Computed values

## monoclinic Ta$_2$W$_3$CN$_4$ [Cm, No. 8]
PBEsol results
crystal density: 15.79 g/cm^3
average nearest-neighbor distance: 2.181 angstrom
lattice parameter a: 7.586 angstrom
b-axis length: 2.894 angstrom
cell length c: 9.902 angstrom
conventional unit cell angle β: 108.3 degrees